Calculated properties

BaPd2Ga (10-10) (P63/mmc), 7.6 Å film; r2SCAN meta-GGA; surface energy per unit area: 1.08 J/m²
Hf2PdSi2 (Immm), Al-on-Si substitution (Al_Si), 1 in 16; MACE-MPA-0 (machine-learned potential); energy of substitution: 0.79 eV
Ti3VC2N2 (C2/m); DFT-LDA (remark: doubtful: it includes the strain energy of another functional's geometry); formation enthalpy: -1.55 eV per atom
La3IrPt (C2/m), (110) surface, 8.2 Å film; DFT (PBEsol); surface energy per unit area: 1.04 J/m²
ZrNi6Si4 (P-6m2); r²SCAN+SOC; mean density of states in a window of roughly ±0.4 eV centred on EF: 0.480 states/eV per atom
RbAgH2Br4 (I222), (010) surface, 8.1 Å film; HISS; calculated VBM–CBM gap: 5.15 eV
Zr3InN2 (P63/mmc), C-on-N substitution (C_N), 1 in 12; r2SCAN meta-GGA; energy of substitution: 1.46 eV
Ba3Ga2Si4 (001) (C2/m), 8.8 Å film; DFT (PBEsol); work function: 3.53 eV
Ta6RhPt5 (001) (Immm), 17.8 Å film; r2SCAN meta-GGA; calculated VBM–CBM gap: 0.00 eV
WTiO4 (001) (P21), 10.1 Å film; HISS+SOC; valence band maximum below the vacuum level: 6.40 eV
wolframite-type GaNbO4; SevenNet-l3i5 (machine-learned potential); formation enthalpy: -2.24 eV per atom
LaGaSe2 (Pm); vdW-DF3-opt2 (remark: doubtful: it includes the strain energy of another functional's geometry); formation enthalpy: -1.45 eV per atom
La3Ir3Ga2 (Cmcm); DFT (PBEsol); mean density of states in a window of roughly ±0.4 eV centred on EF: 0.660 states/eV per atom; arithmetic mean of the Voigt and Reuss shear moduli: 25.05 GPa; Hill-averaged Young's modulus: 69.00 GPa; Poisson's ratio νH in the Hill approximation: 0.377; polycrystalline longitudinal sound velocity: 3.412 km s⁻¹; speed of sound (shear waves, polycrystal): 1.514 km s⁻¹
Cd8TeSe4S3 (P3m1); r2SCAN meta-GGA; formation enthalpy: -0.73 eV per atom
InGaSSe (100) (Pmn21), 3.9 Å film; HSE06 hybrid DFT; calculated lowest direct bandgap: 1.952 eV
K2FeGeTe4 (I-42m), Cr-on-Fe substitution (Cr_Fe), 1 in 4; r2SCAN meta-GGA (remark: doubtful: the run may have ended in a false, metastable or unconverged electronic or spin state); mean dopant–neighbour distance over the 4 closest atoms: 2.752 Å